SnPbS4 in P21/c by PBEsol (remark: doubtful: the cell and its end members may not have kept one structure) -> energy of mixing from PbS2 and SnS2 in the Pa-3 structure -1.798 meV/atom